Computed values

According to DFT (PBEsol), Ca3W2N6 in I4/mmm has an average volume per atom of 13.3 Å³/atom.
According to rev-vdW-DF2, SnTiGe2Te2 in P4mm has an average volume per atom of 22.8 Å³/atom.
At the TM level, AgZn2Al in I-4m2 shows an average volume per atom of 15.1 Å³/atom.
According to GFN1-xTB (tight binding), SnGe7 in R3, #146 has an average volume per atom of 22.7 Å³/atom.